Calculated properties

Formula; Space group; Case; Method; Remark; Result; measured
Y2Ru2O7; Fd-3m; -1.5% uniaxial strain along [001]; HSE06; doubtful: the cells may be in different spin or electronic states, so their differences needn't come from the stated change; magnetic moment 0.00 μB/atom; -
WN; Pnma; -; HSE06; -; density of states within about 0.4 eV of the Fermi level 0.278 states/eV per atom; -
S₂ScTl; R3̄m; -; MACE-MPA-0 (machine-learned potential); -; formation energy -1.37 eV/atom; -
Cu3IrIn8; Pm-3m; -; HSE06; -; calculated band gap 0.00 eV; -
MnNbO₆Sr₂; Fm3̄m; -; PBEsol; -; calculated band gap 0.00 eV; -
Cl₁₂NiTa₂; P1̄; -; PBEsol; -; calculated band gap 1.06 eV; -
A15 trivanadium silicide; -; -0.75% axial strain in the [111] direction; PBEsol; -; "density of states within about 0.2 eV of the Fermi level 1.505 states/eV per atom; energy relative to the unstrained cell 0.366 meV/atom; uniaxial stress, positive in tension -1.389 GPa"; -
Na2PdI6; R-3; -; rev-vdW-DF2; -; "shear modulus (Hill average) 7.12 GPa; Young's modulus (Hill average) 18.55 GPa; elastic constant C11 27.73 GPa; elastic constant C12 11.32 GPa; elastic constant C13 11.15 GPa"; -
S₃Se₃SnTi₂; P3m1; -0.5% axial strain in the [11̄00] direction; rev-vdW-DF2; -; volume 21.6 Å³/atom; -
ErISe; Pmmn; -; rVV10; "not the ground state; doubtful: the run may have ended in a false, metastable or unconverged electronic or spin state"; largest spin moment on one atom 2.765 μB; -
As₃Ga₄InP₂; Imm2; -4.5% (001) biaxial strain; r2SCAN; doubtful; electron effective mass 0.18 m_e; -
selenium dioxide; Pmc2₁; -0.75% (100) biaxial strain; HSE06+D3; -; "onset of strong absorption (10 per μm) 5.684 eV; reflectance at 589 nm 9.990 %; refractive index at 589 nm 1.924; extinction coefficient at 589 nm 0.000; refractive index at 193 nm 2.432; extinction coefficient at 193 nm 0.902"; unstrained SeO2 (P42/mbc): refractive index 1.76 (at 589 nm)